Computed values

| formula | space group | theory | remark | energy of mixing from WOs2Ga and WOs2Sn in the P4/mmm structure [meV/atom] |
|---|---|---|---|---|
| tetragonal W₄Os₈GaSn₃ intermetallic | No. 139 | r2SCAN | doubtful: it includes the strain energy of another functional's geometry | 17.72 |